Q: What does HSE06 on r2SCAN geometries give for a Ga atom (bonded to 4 O; 3.82 Å from the defect) at interstitial H (charge +1; as a hydroxyl; nearest metals Ga at 2.5 Å, Zn at 2.5 Å, Ga at 2.7 Å, Ga at 3.4 Å and In at 3.4 Å) in a-InGaZnO₄ cooled at a rate of 270 × 10¹² K/s (remark: such values missed their lab check; a learned potential made the glass)?
A: The NQCC C_Q for Ga-71 is -24.7 MHz.